{"formula": "a shorted capacitor of polar (Pca21) Hf0.5Zr0.5O2 (001) between Ti-ended TiN(111) electrodes", "case": "8 cation planes thick, ordered alloy, at -1% biaxial strain, rock-salt TiN strained to fit the film, abrupt single-domain model, polarization counted from cubic fluorite", "xc": "r2SCAN+rVV10", "remark": "the same calculation in HSE06 missed its lab check", "electron Schottky barrier height with polarization pointing away from the interface [eV]": 1.04, "Φn (P pointing toward the interface) [eV]": 0.92, "EF − EV at the interface that the polarisation points away from [eV]": 3.61, "hole barrier height for polarization directed toward the interface [eV]": 3.73}
{"formula": "IrO2/AlN/IrO2 stack in short circuit ((0001)-oriented wurtzite film, O-terminated (101) electrodes)", "case": "8 cation planes thick, rutile IrO2 strained to fit the film, single domain", "xc": "RPBE on r2SCAN+rVV10 geometries", "remark": "the same calculation in HSE06 missed its lab check; an electrode reconstructed; an interface reacted", "electron Schottky barrier height with polarization pointing away from the interface [eV]": 2.94, "Φn (P pointing toward the interface) [eV]": 2.59, "EF − EV at the interface that the polarisation points away from [eV]": 1.39, "hole barrier height for polarization directed toward the interface [eV]": 1.73}
{"formula": "a shorted capacitor of wurtzite AlN (0001) between V(110) electrodes", "case": "8 cation planes thick, bcc V strained to fit the film, abrupt single-domain model", "xc": "r2SCAN+rVV10", "remark": "the same calculation in HSE06 missed its lab check", "electron Schottky barrier height with polarization pointing away from the interface [eV]": 1.77, "Φn (P pointing toward the interface) [eV]": 2.90, "EF − EV at the interface that the polarisation points away from [eV]": 3.19, "hole barrier height for polarization directed toward the interface [eV]": 2.05}
{"formula": "short-circuited ZrB2(0001)/GaN(0001)/ZrB2(0001) capacitor with a wurtzite film and B-terminated electrodes", "case": "8 cation planes thick, AlB2-type ZrB2 strained to fit the film, abrupt single-domain model", "xc": "HSE06 band edges on the r2SCAN+rVV10 line-up", "remark": "this method missed its lab check; sensitive to the k-mesh; a band edge is near the Fermi level in r2SCAN+rVV10, so carriers may spill into the film; in GaN, electron barriers came out too high and hole barriers too low", "electron Schottky barrier height with polarization pointing away from the interface [eV]": 0.47, "Φn (P pointing toward the interface) [eV]": 1.80, "EF − EV at the interface that the polarisation points away from [eV]": 2.76, "hole barrier height for polarization directed toward the interface [eV]": 1.43}
{"formula": "a shorted capacitor of tetragonal (P4mm) BaTiO3 (001) between SrO-ended SrRuO3(001) electrodes", "case": "17 cation planes thick, ending in TiO2, cubic perovskite SrRuO3 strained to fit the film, abrupt single-domain model, with Al in place of all the outermost cations at its top interface, polarized toward the top interface, reached by spontaneous reversal from the opposite polarity", "xc": "LDA on r2SCAN+rVV10 geometries", "remark": "the same calculation in HSE06 missed its lab check; sensitive to spin", "electron Schottky barrier height with polarization pointing away from the interface [eV]": 0.98, "Φn (P pointing toward the interface) [eV]": 0.92, "EF − EV at the interface that the polarisation points away from [eV]": 0.79, "hole barrier height for polarization directed toward the interface [eV]": 0.86}
{"formula": "a shorted capacitor of polar (Pca21) ZrO2 (001) between SrO-ended SrVO3(001) electrodes", "case": "8 cation planes thick, cubic perovskite SrVO3 strained to fit the film, abrupt single-domain model, polarization counted from cubic fluorite", "xc": "RPBE on r2SCAN+rVV10 geometries", "remark": "the same calculation in HSE06 missed its lab check; the electrode is strained by up to 6.3%; sensitive to spin", "electron Schottky barrier height with polarization pointing away from the interface [eV]": 1.38, "Φn (P pointing toward the interface) [eV]": 1.62, "EF − EV at the interface that the polarisation points away from [eV]": 2.56, "hole barrier height for polarization directed toward the interface [eV]": 2.32}
{"formula": "a shorted capacitor of polar (Pca21) Hf0.5Zr0.5O2 (001) between W(110) electrodes", "case": "8 cation planes thick, ordered alloy, bcc W strained to fit the film, abrupt single-domain model, polarization counted from cubic fluorite, with 1/2 O removed for each outermost cation at its top interface, polarized away from the top interface", "xc": "r2SCAN+rVV10", "remark": "the same calculation in HSE06 missed its lab check", "electron Schottky barrier height with polarization pointing away from the interface [eV]": 1.62, "Φn (P pointing toward the interface) [eV]": 1.92, "EF − EV at the interface that the polarisation points away from [eV]": 3.00, "hole barrier height for polarization directed toward the interface [eV]": 2.70}
{"formula": "short-circuited Pt/PbTiO3/Pt heterostructure (tetragonal P4mm film, all layers (001)-oriented)", "case": "17 cation planes thick, ending in PbO, fcc Pt strained to fit the film, abrupt single-domain model, with La in place of all the outermost cations at its top interface, polarized toward the top interface", "xc": "PBEsol with a finer k-mesh on r2SCAN+rVV10 geometries", "remark": "the same calculation in HSE06 missed its lab check; carriers spilled into the film in r2SCAN+rVV10, so barriers and fields reflect a pinned band edge, not the interface", "electron Schottky barrier height with polarization pointing away from the interface [eV]": 0.95, "Φn (P pointing toward the interface) [eV]": -0.32, "EF − EV at the interface that the polarisation points away from [eV]": 0.66, "hole barrier height for polarization directed toward the interface [eV]": 1.93}
{"formula": "short-circuited Mo(110)/Pca2_1-Hf0.5Zr0.5O2(001)/Mo(110) heterostructure", "case": "8 cation planes thick, ordered alloy, bcc Mo strained to fit the film, abrupt single-domain model, polarization counted from cubic fluorite, with Al in place of all the outermost cations and 1/2 O removed for each outermost cation at its top interface, polarized away from the top interface", "xc": "PBEsol on r2SCAN+rVV10 geometries", "remark": "the same calculation in HSE06 missed its lab check", "electron Schottky barrier height with polarization pointing away from the interface [eV]": 2.41, "Φn (P pointing toward the interface) [eV]": 1.22, "EF − EV at the interface that the polarisation points away from [eV]": 1.63, "hole barrier height for polarization directed toward the interface [eV]": 2.82}
{"formula": "a shorted capacitor of tetragonal (P4mm) BaTiO3 (001) between Ir(001) electrodes", "case": "16 cation planes thick, ending in TiO2 below and BaO above, fcc Ir strained to fit the film, abrupt single-domain model, polarized away from the top interface", "xc": "TASK on r2SCAN+rVV10 geometries", "remark": "the same calculation in HSE06 missed its lab check; carriers spilled into the film in r2SCAN+rVV10, so barriers and fields reflect a pinned band edge, not the interface", "electron Schottky barrier height with polarization pointing away from the interface [eV]": -0.04, "Φn (P pointing toward the interface) [eV]": -0.20, "EF − EV at the interface that the polarisation points away from [eV]": 2.65, "hole barrier height for polarization directed toward the interface [eV]": 2.82}
{"formula": "ferroelectric orthorhombic (Pca2_1) HfO2(111) sandwiched between short-circuited Si-terminated CoSi2(111) electrodes", "case": "6 cation planes thick, fluorite-type CoSi2 strained to fit the film, abrupt single-domain model, polarization counted from cubic fluorite", "xc": "RPBE on r2SCAN+rVV10 geometries", "remark": "the same calculation in HSE06 missed its lab check; the electrode is strained by up to 5.3%", "electron Schottky barrier height with polarization pointing away from the interface [eV]": 1.64, "Φn (P pointing toward the interface) [eV]": 1.93, "EF − EV at the interface that the polarisation points away from [eV]": 2.92, "hole barrier height for polarization directed toward the interface [eV]": 2.63}
{"formula": "a shorted capacitor of tetragonal (P4mm) KNbO3 (001) between Rh(001) electrodes", "case": "17 cation planes thick, ending in NbO2, fcc Rh strained to fit the film, abrupt single-domain model", "xc": "PBEsol on r2SCAN+rVV10 geometries", "remark": "the same calculation in HSE06 missed its lab check; sensitive to the k-mesh; carriers spilled into the film in r2SCAN+rVV10, so barriers and fields reflect a pinned band edge, not the interface", "electron Schottky barrier height with polarization pointing away from the interface [eV]": 0.04, "Φn (P pointing toward the interface) [eV]": -0.50, "EF − EV at the interface that the polarisation points away from [eV]": 1.51, "hole barrier height for polarization directed toward the interface [eV]": 2.04}
{"formula": "short-circuited Al/BaTiO3/Al heterostructure (tetragonal P4mm film, all layers (001)-oriented)", "case": "16 cation planes thick, ending in TiO2 below and BaO above, fcc Al strained to fit the film, abrupt single-domain model, polarized away from the top interface", "xc": "TASK on r2SCAN+rVV10 geometries", "remark": "the same calculation in HSE06 missed its lab check; an electrode reconstructed; carriers spilled into the film in r2SCAN+rVV10, so barriers and fields reflect a pinned band edge, not the interface", "electron Schottky barrier height with polarization pointing away from the interface [eV]": -0.39, "Φn (P pointing toward the interface) [eV]": -0.11, "EF − EV at the interface that the polarisation points away from [eV]": 3.00, "hole barrier height for polarization directed toward the interface [eV]": 2.72}
{"formula": "a shorted capacitor of tetragonal (P4mm) BaTiO3 (001) between TiC(001) electrodes", "case": "16 cation planes thick, ending in TiO2 below and BaO above, rock-salt TiC strained to fit the film, abrupt single-domain model, polarized toward the top interface", "xc": "TASK on r2SCAN+rVV10 geometries", "remark": "the same calculation in HSE06 missed its lab check; the electrode is strained by up to 8.2%", "electron Schottky barrier height with polarization pointing away from the interface [eV]": 0.86, "Φn (P pointing toward the interface) [eV]": 0.44, "EF − EV at the interface that the polarisation points away from [eV]": 1.76, "hole barrier height for polarization directed toward the interface [eV]": 2.18}
{"formula": "a shorted capacitor of wurtzite Al0.67Sc0.33N (0001) between Mo(110) electrodes", "case": "6 cation planes thick, ordered alloy with zigzag chains of the rarer cation, bcc Mo strained to fit the film, abrupt single-domain model", "xc": "HSE06 band edges on the r2SCAN+rVV10 line-up", "remark": "this method missed its lab check; the film is so thin that its interfaces distort its middle", "electron Schottky barrier height with polarization pointing away from the interface [eV]": 1.25, "Φn (P pointing toward the interface) [eV]": 1.76, "EF − EV at the interface that the polarisation points away from [eV]": 2.93, "hole barrier height for polarization directed toward the interface [eV]": 2.43}
{"formula": "TiN/Al0.67Sc0.33N/TiN stack in short circuit ((0001)-oriented wurtzite film, Ti-terminated (111) electrodes)", "case": "10 cation planes thick, ordered alloy with zigzag chains of the rarer cation, rock-salt TiN strained to fit the film, abrupt single-domain model", "xc": "TASK on r2SCAN+rVV10 geometries", "remark": "the same calculation in HSE06 missed its lab check; the electrode is strained by up to 5.6%", "electron Schottky barrier height with polarization pointing away from the interface [eV]": 0.95, "Φn (P pointing toward the interface) [eV]": 2.13, "EF − EV at the interface that the polarisation points away from [eV]": 3.07, "hole barrier height for polarization directed toward the interface [eV]": 1.89}